First-principles data

We ran r²SCAN on Ca8Au2Zn (Cm, #8) and found that its mean Bader charge (Ca) is 1.11 e, its mean Bader charge (Au) is -3.13 e and its mean Bader charge (Zn) is -2.62 e. We ran r²SCAN on WNi5Rh6 (C2/m, #12) and found that its resistivity times mean free path along worst axis is 11.3 ×10⁻¹⁶ Ω m² and its spin polarisation of current is 0.0 %. We ran r²SCAN on SrLa2Si6 (P6/mmm, #191) and found that its volume is 22 Å³/atom. When La5Ni6Ga11 (Cmmm, #65) is calculated with r²SCAN, the formation energy is -0.6 eV/atom. We ran r²SCAN+rVV10 on C22H22MnN8O6S2 (P-1, #2) and found that its mean Bader charge (Mn) is 1.57 e, its mean Bader charge (C) is 0.31 e, its mean Bader charge (O) is -1.42 e, its mean Bader charge (N) is -1.34 e, its mean Bader charge (H) is 0.18 e and its mean Bader charge (S) is 3.40 e. We ran r²SCAN+U on Na3V(SO4)3 (P-1) and found that its bulk over shear modulus is 1.92, its longitudinal sound speed is 5.06 km/s, its transverse sound speed is 2.81 km/s, its mean sound speed is 3.13 km/s, its Debye temperature is 403 K and its minimum lattice thermal conductivity is 1.1 W/(m K). We ran r²SCAN on AcIrBeN (P4/nmm, #129) and found that its states at the Fermi level per eV per atom of its element (Ac 6d) is 0.051, its states at the Fermi level per eV per atom of its element (Ac 5f) is 0.016, its states at the Fermi level per eV per atom of its element (Ir 5d) is 0.77 and its states at the Fermi level per eV per atom of its element (N 2p) is 0.040. When Rb2TeBr2Cl4 (I4/m, #87) is calculated with r²SCAN+rVV10, the electron density of states mass is 1.6 m_e, the effective density of conduction states at 300 K is 5.2e+19 per cm³, the distance to the next conduction band is 0.84 eV, the hole mass is 1.4 m_e, the hole density of states mass is 1.8 m_e and the effective density of valence states at 300 K is 6.2e+19 per cm³.